DFT-r2SCAN run on MgRh2Cu (C2/m) finished: imaginary part of the interband dielectric function at 0.5 eV = 58, imaginary part of the interband dielectric function at 0.75 eV = 54, imaginary part of the interband dielectric function at 1 eV = 54, imaginary part of the interband dielectric function at 1.25 eV = 38, imaginary part of the interband dielectric function at 1.5 eV = 28, imaginary part of the interband dielectric function at 2 eV = 20
r2SCAN+U run on ZnTiW(PO4)3 (R3c) finished: Zn 3d orbital occupancy per atom = 10, occupied Zn 3d band center relative to the valence band maximum = -7.25 eV, Ti 3d orbital occupancy per atom = 1.9, occupied Ti 3d band center relative to the valence band maximum = -6.36 eV, W 5d orbital occupancy per atom = 3.9, occupied W 5d band center relative to the valence band maximum = -3.19 eV
DFT-r2SCAN run on Sr3Cu4Sn4 (I-43m) finished: volume-normalised absorption cross-section of a small spherical particle in water over 400–700 nm = 22 μm²/μm³, volume-normalised absorption cross-section of a small spherical particle in water over 700–1350 nm = 6.2 μm²/μm³
DFT-r2SCAN run on Pd6ZnSb (P4/mmm) finished: electric field gradient Vzz at Zn = 0.57 ×10²¹ V/m², asymmetry parameter η of the Zn EFG tensor = 0.00, abs(CQ) for Zn = 1.68 MHz, highest NQR transition frequency for Zn = 0.503 MHz, electric field gradient Vzz at Sb = 1.42 ×10²¹ V/m², asymmetry parameter η of the Sb EFG tensor = 0.00
DFT-r2SCAN run on BaMgSbF7 (P21/c) finished: energy offset between the first and second valence bands = 0.00 eV
DFT-r2SCAN run on TaMnRuGe (F-43m) finished: magnetic moment per atom = 0.00 Bohr magnetons per atom
DFT-r2SCAN run on Ra3Ni2H12 (P-3m1) finished: electric field gradient Vzz at Ni = -0.19 ×10²¹ V/m², asymmetry parameter η of the Ni EFG tensor = 0.00, abs(CQ) for Ni = 0.743 MHz, highest NQR transition frequency for Ni = 0.372 MHz
DFT-HSE06 run on Ba2ScV3O11 (P21/c) finished: calculated electronic band gap = 4.81 eV
DFT-r2SCAN run on Ca8Pt2Sb (C2/m), Mössbauer signal from 121Sb nuclei finished: isomer shift (IS) at the Sb site relative to InSb = 0.76 mm/s, Sb quadrupole interaction eQV_zz = -6.24 mm/s, electric field gradient Vzz at Sb = 14.2 ×10²¹ V/m², asymmetry parameter η of the Sb EFG tensor = 0.63
GW (G0W0@r2SCAN) run on CaTa2N4 (Cmcm) finished: calculated electronic band gap = 1.13 eV
DFT-r2SCAN run on Zr6NiSe2 (P-62m) finished: real part ε1 of the complex permittivity for 633 nm light = -0.85, ε2 at 633 nm = 23
DFT-r2SCAN run on Nb4AuC2 (Cmcm) finished: average interband contribution to Im(ε) in the 800–2500 nm range = 45
r2SCAN shifted to the HSE06 gap+SOC run on CsRbMgPb (P21/m) finished: refractive index n (λ → ∞) = 3.55, ε∞ = 12.6, index of refraction at 589 nm = 2.69, long-wavelength birefringence = 0.706, optical birefringence at 589 nm = 0.529, photon energy hν at the 1 per micron onset of direct absorption = 0.56 eV
DFT-r2SCAN run on Ca2Ag3Sn (Fmmm) finished: real part ε1 of the complex permittivity for 633 nm light = -6.6, ε2 at 633 nm = 12
DFT-r2SCAN run on RhPt2Au (P4/mmm) finished: unscreened free-electron (Drude) plasma energy = 6.53 eV, minimum unscreened ħω_p over polarizations = 6.06 eV, −Re(ε)/Im(ε) at a wavelength of 633 nm = 0.75, percentage of solar radiation absorbed by an opaque slab = 26 %, luminous transmittance T_lum for a 10 nm thin film = 18 %, spectral width of the hyperbolic regime = 0.00 eV
r2SCAN+rVV10 shifted to the HSE06 gap run on Ba3As4O (P21/c) finished: calculated optical absorption onset relative to Eg = 0.07 eV, photon energy hν at the 10 per micron onset of direct absorption = 1.73 eV, optical absorption coefficient for vertical transitions at a wavelength of 589 nm = 17 per μm, ideal solar cell efficiency for a 0.5 μm thick absorber with direct absorption only = 28.3 %